a-C:H with a hydrogen content of 36 at.% (simulation cell C₉₆H₅₄), one Ar atom, at one cell's bottleneck, centred 1.46 Å from the nearest atom of the undisturbed glass, closest contact Ar to H 1.93 Å
functional: rev-vdW-DF2 on r²SCAN+rVV10 geometries
remark: not checked against measurements; the glass is a bond-switching model
activation energy for permeation, from the gas phase to the top of the easiest path through the glass: 3.08 eV
diffusion barrier (highest point on the lowest-barrier path through the glass, relative to the lowest-energy site): 3.35 eV

*WOI₂ → *WI₂ + *O over W(110)
functional: harmonic transition-state theory on rev-vdW-DF2
remark: this method missed its lab check on barriers; a bond is so stretched that an adsorbate may be little more than its pieces; further bonds break past the saddle
base-10 logarithm of the per-site reverse rate constant in s⁻¹ at 300 °C and unit coverages: -0.3

amorphous InGaZnO4 of low density (5.24 g/cm³), Ga atom (bonded to 4 O at 1.83 to 1.87 Å), defect-free, quenched sample 2
functional: LAK on r²SCAN geometries
remark: such values missed their lab check; a learned potential made the glass
⁷¹Ga quadrupolar coupling constant C_Q: 12.0 MHz

the aqueous equilibrium [SiO2(OH)2]²⁻ + C2H5NO2 ⇌ [SiO(C2H3NO2)(OH)2]²⁻ + H2O, ligand, in any protonation state: acetohydroxamate
functional: r²SCAN-D4/SMD//B3LYP-D4 with no outer waters
remark: not checked against measurements, and ωB97M-V/SMD's mean absolute error on binding constants is 8.1 log units
log10(Keq) at T = 25 °C: 5.0

adlayer of Cp on Si-terminated MnP-type RhSi(011) (axes b < a < c), 1.58 nm² cell
functional: optB88-vdW//rev-vdW-DF2
remark: not checked against measurements
E_f per adsorbate at 5.1 nm⁻² (average, referenced to CH₄(g) and H₂(g)): 5.42 eV

sinoite (disilicon dinitride oxide), vacancy–hydrogen complex (V_N–Hᵢ), charge -1, spin 1/2, about C1 symmetry, nucleus: O with 2 Si at 1.62 to 1.66 Å, 1.66 Å from the atom with the most spin
functional: hybrid DFT (HSE06)
remark: this charge is never the stable one
p-orbital spin population in the atom's PAW sphere: 0.011 electrons

rutile SnO2 (P42/mnm), Ga on Sn's site next to a vacancy of O, charge +1, atom: Ga with 5 O at 1.84 to 1.98 Å, part of the defect
functional: HSE06 ΔSCF on r²SCAN geometries
remark: such values missed their lab check, which had only other elements
Ga 2p XPS chemical shift vs. Ga on the Sn site (q = -1): 0.92 eV

gaseous SnCl3(PMe3), name: trichloro(trimethylphosphine)tin
functional: ωB97M-V//ωB97X-D3(BJ)
remark: not checked against measurements
adiabatic electron affinity: 3.31 eV